Computed values

Formula, Symmetry, Functional, Volume [Å³/atom]
Ag3Cu2Pt2, Fmmm, MACE-MPA-0 (machine-learned potential), 16